{"formula": "a-HfO₂ with a surface OH coverage of 6.7 per nm²", "case": "HfI4 adsorbed on a full inhibitor layer of (dimethylamino)trimethylsilane (bound by SiMe3(NMe2) + H* → SiC3H9* + C2H7N; 2.5 per nm²), 1.19 nm² periodic slab model", "xc": "transition-state theory on r2SCAN+rVV10", "remark": "not checked against measurements; one patch of a glass that a learned potential made; with estimated vibrations", "Arrhenius activation energy of molecular desorption (250 °C) [eV]": 0.98, "log10 of the rate constant of molecular desorption in s⁻¹ (150 °C)": 6.9, "log10 of the rate constant of molecular desorption in s⁻¹ (250 °C)": 9.1, "log10 of the rate constant of molecular desorption in s⁻¹ (350 °C)": 10.6}
{"formula": "clean Cu(111) surface", "case": "reaction Ru(EtCp)2 → Ru(EtCp)* + EtCp* (Ru(EtCp)2 = bis(ethylcyclopentadienyl)ruthenium) at a full inhibitor layer of 1,3-diisopropylimidazol-2-ylidene (bound by IiPr → IiPr*; 1.3 per nm²), less one molecule per cell,, lateral cell area 1.48 nm², under 10 Pa of gas", "xc": "transition-state theory on rev-vdW-DF2//r2SCAN+rVV10", "remark": "not checked against measurements; with estimated vibrations", "log10 of the net rate per site in s⁻¹, ignoring competing reactions (150 °C)": -14.3, "log10 of the net rate per site in s⁻¹, ignoring competing reactions (250 °C)": -11.8, "log10 of the net rate per site in s⁻¹, ignoring competing reactions (350 °C)": -11.2}
{"formula": "clean W(110) surface", "case": "bis(acetylacetonato)dioxomolybdenum adsorbed on a full inhibitor layer of aniline (bound by aniline → C6H6N* + ½ H2; 2.7 per nm²), less one molecule per cell,, 1.48 nm² periodic slab model", "xc": "r2SCAN+rVV10", "shortest distance from the molecule's O to the surface's W [Å]": 2.00, "shortest distance from the molecule's Mo to the surface's W [Å]": 2.59, "height of the precursor's Mo above the undisturbed layer's top heavy atom [Å]": -0.3, "net Bader charge of the adsorbed molecule [e]": -2.40}
{"formula": "TiN (100), bare", "case": "tricarbonyl(cycloheptatriene)molybdenum adsorbed on a full inhibitor layer of ethanol (bound by EtOH → C2H5O* + ½ H2; 6.7 per nm²), 1.78 nm² periodic slab model", "xc": "r2SCAN+rVV10", "remark": "its electronic state is in doubt", "shortest distance from the molecule's H to an inhibitor's H [Å]": 2.22, "height of the precursor's Mo above the undisturbed layer's top heavy atom [Å]": 3.8, "net Bader charge of the adsorbed molecule [e]": -0.02}
{"formula": "amorphous SiO2 with 4.1 OH per nm²", "case": "Mo(CO)6 adsorbed on a full inhibitor layer of (dimethylamino)dimethyl(octyl)silane (bound by SiMe2(nOct)(NMe2) + H* → SiC10H23* + C2H7N; 2.8 per nm²), 1.45 nm² cell", "xc": "ωB97M-V//r2SCAN+rVV10", "remark": "not checked against measurements; one patch of a glass that a learned potential made; the slab has a lower form", "molecular adsorption energy (negative if bound) [eV]": -0.84}
{"formula": "clean Ru(0001) surface", "case": "reaction C5H7N2* + H2 → IMe + H* at a full inhibitor layer of 1,3-dimethylimidazol-2-ylidene (bound by IMe → C5H7N2* + ½ H2; 3.8 per nm²), lateral cell area 1.57 nm², under 10 Pa of gas", "xc": "transition-state theory on r2SCAN+rVV10", "remark": "this method missed its lab check on layers' densities and losses; a barrierless path may exist; the saddle may be that of another motion", "Arrhenius activation energy of the reaction from the adsorbed state (250 °C) [eV]": 0.40, "log10 of the prefactor of the reaction from the adsorbed state in s⁻¹ (250 °C)": 10.1, "log10 of the rate constant of the reaction from the adsorbed state in s⁻¹ (250 °C)": 6.2, "log10 of the reverse rate constant in s⁻¹ (250 °C)": 6.7, "log10 of the reaction probability per collision (250 °C)": -10.7}